Simulation summary

DFT-r2SCAN gives Ti3Bi (space group Pm-3n) a lightness (L*) of 79, an a* of 1, a b* value of 8 and a C* of 8.